With DFT-r2SCAN, we obtain for orthorhombic TiPt₂Zn₂ (Cmmm) a reflectance (450 nm) of 44 %, a reflectance (550 nm) of 46 %, a reflectance (633 nm) of 54 % and a reflectance (650 nm) of 55 %. With DFT-r2SCAN, we obtain for cubic ZnGa₇ (Fm-3m) an interband ε2 (3 eV) of 4.1 and an interband ε2 (5 eV) of 0.86. With DFT-r2SCAN, we obtain for the 193Ir Mössbauer spectrum of FeIrAl2 (P4/mmm) an isomer shift against Ir metal (Ir) of -0.14 mm/s. Calculations on tetragonal CaRu₂P₂ (I4/mmm) with DFT-r2SCAN yield a plasma frequency of 4.21 eV, a rms Fermi velocity of 6.63 ×10⁵ m/s, a resistivity times mean free path of 18.6 ×10⁻¹⁶ Ω m², a lowest plasma frequency of 3.85 eV, a highest plasma frequency of 4.84 eV and a resistivity times mean free path along best axis of 14.4 ×10⁻¹⁶ Ω m². Calculations on rhombohedral YSc₃Rh₄ (R-3m) with DFT-r2SCAN yield a colour CIELAB (L*) of 73, a colour CIELAB (a*) of 6, a colour CIELAB (b*) of 20 and a colour CIELAB (C*) of 21. With r2SCAN+rVV10, we obtain for monoclinic C₄H₈AgNO₃S₂ (P2₁/c) a gap slope with pressure of -140 meV/GPa, a theoretical gap slope with log volume of 2.09 eV, a theoretical least direct gap slope with log volume of 2.09 eV and a hydrostatic bulk modulus of 15.0 GPa. Calculations on La2Ru2Si2C (C2/m) with DFT-r2SCAN yield a plasma frequency of 2.58 eV, a rms Fermi velocity of 3.60 ×10⁵ m/s, a resistivity times mean free path of 28.2 ×10⁻¹⁶ Ω m², a lowest plasma frequency of 1.96 eV, a highest plasma frequency of 2.92 eV and a resistivity times mean free path along best axis of 22.7 ×10⁻¹⁶ Ω m². Calculations on monoclinic TlBiW₂O₈ (C2/c) with DFT-r2SCAN yield a formation energy of -2.0 eV/atom.